Pd8SbSe2 [C2/m, #12], (100)-oriented surface, d_slab = 7.0 Å
functional: PBEsol
E_surf: 0.72 J/m²

TlV2Nb3 [Cmmm, #65]
functional: r2SCAN
density ρ: 9.388 g/cm^3
avg. NN distance r_NN: 2.676 Å
unit-cell parameter a: 4.727 Å
unit cell dimension b: 13.17 Å
c-axis length: 3.324 Å
mean V–neighbor distance (2 nearest neighbors): 2.610 Å

cubic double perovskite MoYBa2O6, (110)-oriented surface, d_slab = 5.9 Å
functional: HSE06
calculated E_gap: 0.00 eV

K2RbI3 [Immm, #71], (100)-oriented surface, d_slab = 10.0 Å
functional: PBEsol
ionization energy: 5.38 eV

SnIrNp [P-62m, #189], (10-10)-oriented surface, d_slab = 19.0 Å
functional: PBEsol
E_surf: 1.52 J/m²

Al4Ga4N7As [Cm, #8], neutral gallium-site vacancy (site 1 of 4), 32-atom supercell
functional: HISS
remark: doubtful: a missing or small moment may come from starting with too little spin, or none
average DOS within approximately ±0.4 eV of the Fermi level: 0.131 states/eV per atom

europium hydride chloride [P4/nmm, #129]
functional: PBEsol+SOC
net spin moment: 2.32 μ_B/atom

PtCs2F4Br2 [I4/mmm, #139]
functional: r2SCAN
reciprocal of the direction-averaged inverse hole effective mass: 1.735 m_0

AlNaSe2 [I-42d, #122], (110)-oriented surface, d_slab = 4.7 Å
functional: PBEsol+D3
E_vac − E_CBM: 2.56 eV

Nb2TaC2 [R-3m, #166]
functional: HSE06
average DOS within approximately ±0.4 eV of the Fermi level: 0.309 states/eV per atom

AgSrO2 [P4/mmm, #123]
functional: PBEsol
unit-cell parameter a: 4.167 Å
c-axis length: 3.342 Å

Al3Ag8 [C2/m, #12], (001)-oriented surface, d_slab = 10.1 Å
functional: r2SCAN
E_surf: 1.17 J/m²